{"formula": "Ac₂O₂Te", "sg": "No. 164", "xc": "r²SCAN", "density [g/cm³]": 8.12, "energy above competing phases [meV/atom]": 119, "cohesive energy [eV/atom]": 6.16}
{"formula": "W₃KTe₃", "sg": "No. 176", "case": "(11-20)-oriented surface", "xc": "r2SCAN+rVV10", "work function [eV]": 3.7}